Calculated properties

Q: What does DFT-LDA give for CrNi3 (Pmmm, orthorhombic) (+0.5% biaxial strain in the (001) plane)?
A: The magnetic moment per atom is 0.00 μB per atom.

Q: What does hybrid DFT (HSE06) give for Cs3TbF6 (Fm-3m, cubic)?
A: The magnetic moment per atom is 0.60 μB per atom.

Q: What does BLYP give for VPbO2 (R-3m, rhombohedral)?
A: The magnetic moment per atom is 0.45 μB per atom.

Q: What does DFT-LDA give for cubic perovskite TlMnCl3 (Pm-3m)?
A: The magnetic moment per atom is 0.00 μB per atom.

Q: What does r2SCAN+D3(BJ) give for Hf2VTe6 (C2/m, monoclinic)?
A: The magnetic moment per atom is 0.18 μB per atom.

Task: estimate the DFT (PBEsol) result for MnAl (P4/mmm, tetragonal) (spins up-up-down).
Answer: magnetic moment per atom 0.29 μB per atom

Task: estimate the DFT (r2SCAN) result for Ca2RhZnO6 (C2/m, monoclinic).
Answer: magnetic moment per atom 0.30 μB per atom

Task: estimate the DFT (r2SCAN) result for CoPt3Mn4 (C2/m, monoclinic) (remark: not the ground state).
Answer: magnetic moment per atom 2.32 μB per atom

Q: What does DFT (PBEsol) give for AgCrF5 (Immm, orthorhombic) (spins alternating (001) planes)?
A: The magnetic moment per atom is 0.00 μB per atom.

Q: What does DFT (r2SCAN) give for FeWO4 (P-1, triclinic)?
A: The magnetic moment per atom is 0.67 μB per atom.

Q: What does DFT (PBEsol) give for Co2RuNi2Al5 (P4mm, tetragonal)?
A: The magnetic moment per atom is 0.02 μB per atom.

Task: estimate the DFT (r2SCAN) result for MoIr2Co (Ama2, orthorhombic).
Answer: magnetic moment per atom 0.34 μB per atom

Task: estimate the DFT (PBEsol) result for Ni4Rh (I4/m, tetragonal).
Answer: magnetic moment per atom 0.69 μB per atom

Task: estimate the AM05 result for Co3NiCu2 (Amm2, orthorhombic).
Answer: magnetic moment per atom 0.91 μB per atom

Task: estimate the r2SCAN+rVV10 result for MnFeSe2F2 (Pm, monoclinic).
Answer: magnetic moment per atom 1.32 μB per atom

Task: estimate the hybrid DFT (HSE06) result for Li7Mn5O12 (P2/m, monoclinic) (-2% biaxial strain in the (100) plane).
Answer: magnetic moment per atom 0.50 μB per atom

Task: estimate the MS2 result for Pb2CoWO6 (C2/m).
Answer: magnetic moment per atom 0.30 μB per atom

Task: estimate the N12 result for Mn2RhSe4 (C2/m, monoclinic) (spins up-up-down) (remark: doubtful: it relaxed to a cell whose proportions differ from the given one's by over 8%).
Answer: magnetic moment per atom 0.16 μB per atom

Q: What does SCAN+rVV10 give for MnGeO2 (Cmc2_1, orthorhombic) (+1% biaxial strain in the (010) plane)?
A: The magnetic moment per atom is 0.00 μB per atom.

Q: What does rVV10 give for Mn2GeCl6 (C2/m, monoclinic) (spins parallel)?
A: The magnetic moment per atom is 1.11 μB per atom.

Task: estimate the DFT (r2SCAN) result for NiRhPdGa (F-43m, cubic).
Answer: magnetic moment per atom 0.26 μB per atom

Q: What does DFT (PBEsol) give for Co2SbO6 (P-31m, trigonal)?
A: The magnetic moment per atom is 0.11 μB per atom.

Q: What does DFT (r2SCAN) give for Cu4MnNiGe2S8 (Amm2, orthorhombic)?
A: The magnetic moment per atom is 0.39 μB per atom.

Task: estimate the DFT (PBEsol) result for Lu5TiZn6 (Immm).
Answer: magnetic moment per atom 0.06 μB per atom